monoclinic Y2Sc3SiTe5 [C2/m] was studied in rev-vdW-DF2 (remark: doubtful: it includes the strain energy of another functional's geometry), where its energy of formation equals -1.31 eV/atom.
Within GGA-PBEsol, a Na dopant on a Ti site (NaTi) in B11 TiAg [P4/nmm] (1 of 16 replaced) is found to have a substitution energy of 2.66 eV.
Within r2SCAN meta-GGA, the (11-20) facet of trigonal Cu2SnP2 [P-3m1] (3.8 Å thick film) is found to have a mean distance to the nearest neighbour of 2.308 Å, a distance between the film's outermost nuclei of 2.002 Å and a shortest distance between two atoms of 2.232 Å.
Within HSE06 hybrid DFT, tetragonal Be2CuGaTe4 [I-42m] is found to have a theoretical widest gap near the Fermi level of 1.657 eV and a theoretical gap between filled and empty levels of 1.657 eV.
hexagonal Au3Ag [P6_3/mmc] was studied in r2SCAN meta-GGA, where its density of states within about 0.2 eV of the Fermi level equals 0.305 states/eV per atom.
Within HSE12s, the (110) facet of monoclinic NiAu2Sn4 [C2/m] (7.7 Å thick film) (remark: doubtful: it includes the strain energy of another functional's geometry) is found to have a surface energy of 0.74 J/m2.
Within GGA-PBEsol, the (100) facet of tetragonal SrPdAgAs2 [P4/nmm] (4.4 Å thick film) is found to have a density of states within about 0.2 eV of the Fermi level of 0.462 states/eV per atom.
A neutral Pt vacancy defect (VPt) in tetragonal WPtCu [P4/nmm] (54-atom supercell, referenced to the pure elements) was studied in PET-MAD-S 1.6 (machine-learned potential), where its defect formation energy equals 2.57 eV.
The (100) facet of tetragonal Mg2Cd3Se2Te3 [I-4m2] (8.9 Å thick film) was studied in optPBE-vdW, where its electron affinity equals 4.22 eV.
An isolated sheet of monoclinic CoTeBr [C2/m] (5L) was studied in rVV10, where its theoretical smallest direct gap equals 0.422 eV.
Within GGA-PBEsol, trigonal Pd6Ge2As [P31m] is found to have a density of states within about 0.4 eV of the Fermi level of 0.242 states/eV per atom.
A neutral Ti vacancy defect (VTi) in Ti2CGe MAX phase (32-atom supercell, referenced to the pure elements) was studied in DFT-LDA (remark: doubtful: it includes the strain energy of another functional's geometry), where its defect formation energy equals 4.95 eV.
The (001) facet of orthorhombic TaRhP [Pnma] (3.6 Å thick film) was studied in GGA-PBEsol, where its theoretical band gap equals 0.00 eV. When bulk TaRhP (C37 (Co2Si type), Pnma) is measured, the band gap is 0 eV (a metal, no gap).
The (100) facet of tetragonal YbAg2Si2 [I4/mmm] (4.1 Å thick film) was studied in r2SCAN meta-GGA (remark: doubtful), where its density of states within about 0.2 eV of the Fermi level equals 1.186 states/eV per atom.
Within GGA-PBEsol, monoclinic BAl4PAs4 [Cm] is found to have a volume of 20.6 Å³/atom.
Within DFT-LDA, ZrTiSn [I4/mmm] is found to have a density of states within about 0.2 eV of the Fermi level of 1.214 states/eV per atom and a largest spin moment on one atom of 0.001 μB.
Within r2SCAN meta-GGA, the (10-10) surface of Ru5Ni [R32] (5.3 Å film) is found to have a surface energy of 3.32 J/m2.
A Mn dopant on a Fe site (MnFe) in beta-FeB4O7 (1 of 4 replaced) was studied in HSE12 (remark: doubtful), where its theoretical widest gap near the Fermi level equals 4.974 eV.
Within GGA-PBEsol, the (11-20) surface of Mn2ZnC [R3m] (7.0 Å film) is found to have a work function of 4.23 eV.
Si substituting for In in CaYAgIn [F-43m] (1 in 8) was studied in HSE06 hybrid DFT (remark: doubtful: it includes the strain energy of another functional's geometry), where its substitution energy equals -0.21 eV.
Within GGA-PBEsol, the (001) facet of orthorhombic MgPd2 [Pnma] (16.2 Å thick film) is found to have a work function of 4.12 eV.
LiFeSn2O6 [R3] was studied in LDA+SOC (remark: doubtful), where its hole mass (harmonic mean over directions) equals 1.954 m_e.
Within BEEF-vdW, tetragonal HfGaAl [P4/nmm] is found to have a density of states within about 0.4 eV of the Fermi level of 0.411 states/eV per atom.
The (11-20) facet of trigonal TiSi2C3 [P3m1] (4.7 Å thick film) was studied in r2SCAN+rVV10, where its work function equals 4.60 eV.
Fe substituting for Co in Nb2Cr3Co [R-3m] (1 in 4) was studied in GAM, where its spin polarisation near the Fermi level equals 0.33 % and its largest spin moment on one atom equals 2.448 μB.
monoclinic Mg2La3Ag [C2/m] was studied in r2SCAN meta-GGA, where its lattice constant a equals 5.568 Å, its lattice constant b equals 16.67 Å and its lattice constant c equals 3.896 Å.
The (110) surface of YSO [Cmce] (5.1 Å film) was studied in SCAN+rVV10, where its electron affinity equals 2.37 eV.
Within GGA-PBEsol, monoclinic Ag2In2S3Te [C2] is found to have a shear modulus (Hill average) of 15.37 GPa, a Young's modulus (Hill average) of 42.24 GPa and a Poisson's ratio (Hill average) of 0.375.
Within GGA-PBEsol, I substituting for Se (site 2 of 4) in Pb7Se4Te3 [Cm] (1 in 12) (remark: doubtful) is found to have a substitution energy of 0.34 eV.
A Nb dopant on a Zr site (NbZr) (site 1 of 2) in hexagonal HfZrMoN3 [P-6m2] (1 of 8 replaced) was studied in GGA-PBEsol, where its substitution energy equals 0.89 eV.
Within HSE06 hybrid DFT, the (101) surface of Sc3PtNi2 [P4/mmm] (12.0 Å film) (remark: doubtful: it includes the strain energy of another functional's geometry) is found to have a surface energy of 1.74 J/m2.
Within HSE12s, Ti substituting for Mo in TaVMoRu [P4mm] (1 in 8) is found to have a density of states within about 0.4 eV of the Fermi level of 0.387 states/eV per atom.